{"formula": "Sr₂IrPd₃Ge₄", "sg": "P-4m2", "xc": "r2SCAN", "real part of the relative permittivity at 633 nm": -9.5, "Im(ε) at 633 nm": 14}